First-principles data

MgCoSn3 in C2/m
functional: r2SCAN
E<sub>form</sub>: 0.1 eV per atom

RbTl<sub>2</sub>InCl<sub>4</sub> in P2/m, no. 10
functional: r2SCAN+rVV10
E<sub>form</sub>: -1.4 eV per atom

BaPd<sub>2</sub>Au<sub>3</sub> in P6/mmm, no. 191
functional: r2SCAN
E<sub>form</sub>: -0.6 eV per atom

Fr2Be3S4 in Ibam
functional: r2SCAN
E<sub>form</sub>: -1.2 eV per atom

Pd<sub>8</sub>As<sub>2</sub>S in C2/m, no. 12
functional: r2SCAN
E<sub>form</sub>: -0.3 eV per atom

Zr2Co2Au in P4/mbm
functional: r2SCAN
E<sub>form</sub>: -0.4 eV per atom

C<sub>21</sub>H<sub>14</sub>O<sub>2</sub>Se in P1, no. 1
functional: r2SCAN+rVV10
E<sub>form</sub>: 0.0 eV per atom

La<sub>3</sub>Sc in I4/mmm, no. 139
functional: r2SCAN
E<sub>form</sub>: 0.1 eV per atom

Ca<sub>3</sub>Rh<sub>6</sub>Sn<sub>5</sub> in Pmmn, no. 59
functional: r2SCAN
E<sub>form</sub>: -0.6 eV per atom

Sc<sub>4</sub>Pd<sub>15</sub>Sn in P4/mmm, no. 123
functional: r2SCAN
E<sub>form</sub>: -0.8 eV per atom

K<sub>6</sub>Te<sub>2</sub>Se in Immm, no. 71
functional: r2SCAN+rVV10
E<sub>form</sub>: -1.2 eV per atom

ZrCuAg<sub>2</sub> in Pmm2, no. 25
functional: r2SCAN
E<sub>form</sub>: 0.0 eV per atom

Ti<sub>5</sub>Ni<sub>4</sub>Zn in P4/mmm, no. 123
functional: r2SCAN
E<sub>form</sub>: -0.3 eV per atom

C<sub>10</sub>H<sub>10</sub>AgBF<sub>4</sub>N<sub>4</sub>S in P2<sub>1</sub>2<sub>1</sub>2, no. 18
functional: r2SCAN+rVV10
E<sub>form</sub>: -0.5 eV per atom

C<sub>13</sub>H<sub>14</sub>Cl<sub>2</sub>N<sub>2</sub>Zn in P2<sub>1</sub>/m, no. 11
functional: r2SCAN+rVV10
E<sub>form</sub>: -0.2 eV per atom

TlPbSnBr<sub>5</sub> in C2/c, no. 15
functional: r2SCAN+rVV10
E<sub>form</sub>: -0.9 eV per atom

TlB<sub>3</sub>O<sub>6</sub> in C2, no. 5
functional: r2SCAN
E<sub>form</sub>: -2.1 eV per atom

Ba<sub>3</sub>O<sub>2</sub> in I4<sub>1</sub>md, no. 109
functional: r2SCAN+rVV10
E<sub>form</sub>: -2.2 eV per atom

MgAlB<sub>4</sub> in Immm, no. 71
functional: r2SCAN
E<sub>form</sub>: -0.2 eV per atom

PaCuP<sub>2</sub> in I4/mmm, no. 139
functional: r2SCAN
E<sub>form</sub>: -0.9 eV per atom

V<sub>6</sub>AuGa in Pm-3, no. 200
functional: r2SCAN
E<sub>form</sub>: -0.2 eV per atom

PdAg in Pmmn, no. 59
functional: r2SCAN
E<sub>form</sub>: -0.1 eV per atom

Ca<sub>2</sub>SnSe<sub>4</sub> in Cmmm, no. 65
functional: r2SCAN+rVV10
E<sub>form</sub>: -1.5 eV per atom

Ac2SiBr2 in P-3m1
functional: r2SCAN+rVV10
E<sub>form</sub>: -1.6 eV per atom

GdFe(CN)<sub>6</sub>·4H<sub>2</sub>O in Cmcm, no. 63
functional: r2SCAN+rVV10
E<sub>form</sub>: -0.5 eV per atom

Sc<sub>2</sub>MgPd<sub>3</sub> in P4/mmm, no. 123
functional: r2SCAN
E<sub>form</sub>: -0.9 eV per atom

KSb<sub>3</sub>O<sub>4</sub>Cl<sub>2</sub> in Amm2, no. 38
functional: r2SCAN
E<sub>form</sub>: -1.5 eV per atom

V<sub>2</sub>PtN in Cmcm, no. 63
functional: r2SCAN
E<sub>form</sub>: -0.9 eV per atom

Ba<sub>3</sub>InAlGe<sub>2</sub> in Imm2, no. 44
functional: r2SCAN
E<sub>form</sub>: -0.6 eV per atom

Ba2Rh4BiSb3 in P-4m2
functional: r2SCAN
E<sub>form</sub>: -0.7 eV per atom

CaPd4Ga2Al in R-3m
functional: r2SCAN
E<sub>form</sub>: -0.7 eV per atom

NbV2Si in Cmcm
functional: r2SCAN
E<sub>form</sub>: -0.4 eV per atom